Calculated properties

YInSe<sub>2</sub>S (space group Cm) by optB88-vdW (remark: doubtful: it includes the strain energy of another functional's geometry) => ΔH<sub>mix</sub> relative to YInSe<sub>3</sub> (P3m1) and YInS<sub>3</sub> (P3m1) 17.71 meV atom⁻¹
ordered YInSe<sub>0.5</sub>S<sub>2.5</sub> (space group Cm) by HSE06+D3 => ΔH<sub>mix</sub> relative to YInSe<sub>3</sub> (P3m1) and YInS<sub>3</sub> (P3m1) 15.92 meV atom⁻¹